Computed values

| compound | symmetry | functional | remark | result |
|---|---|---|---|---|
| ordered ZnSe₀.₂₅S₀.₇₅ | P-43m | r2SCAN | - | crystal density 4.46 g cm⁻³; energy above the lowest-energy combination of other phases 8 meV/atom; atomization energy per atom 3.09 eV/atom |
| SrMg₂As₂ (0001) (P-3m1) grown on CsS (010) (Immm) | - | r2SCAN+rVV10 | - | work of separation W_sep 0.411 J/m^2; closest atomic contact across the interface 2.57 Å; interface dipole 0.657 eV |
| VTc (111) (Pm-3m) grown on MoS₂ (0001) (R3m) | - | r2SCAN+rVV10 | - | closest atomic contact across the interface 2.29 Å; interface dipole -0.800 eV |
| V (110) (Im-3m) grown on HfSe₂ (0001) (P-3m1) | - | r2SCAN+rVV10 | this method failed a lab check: work of separation | work of separation W_sep 1.66 J/m^2 |